According to r2SCAN+D3(BJ), ordered As2Se0.5S0.5 in Pc (under an applied pressure of 1 GPa) has an atomic volume of 21.4 Å3/atom.

At the rSCAN level, ordered InTe0.5S0.5 in Fmmm shows an atomic volume of 30.2 Å3/atom.

According to r2SCAN, Ge1 O8 Si1 Sn2 in C2/m has an atomic volume of 10.2 Å3/atom.

According to PBE, Ca2 O6 Pb1 Ti1 in P4/mmm has an atomic volume of 13.5 Å3/atom.

At the r2SCAN level, NbW in Cmmm shows an atomic volume of 16.8 Å3/atom.

At the EAM (force field) level, Ag2 Al3 Co2 in Cm (remark: doubtful: it relaxed to a cell whose proportions differ from the given one's by over 8%) shows an atomic volume of 15.2 Å3/atom.

According to PBEsol, Al1 Au1 Ga1 in F-43m has an atomic volume of 18.2 Å3/atom.

At the MACE-MPA-0 (machine-learned potential) level, Ge2 Pd3 Pt1 Si2 in Amm2 shows an atomic volume of 15.1 Å3/atom.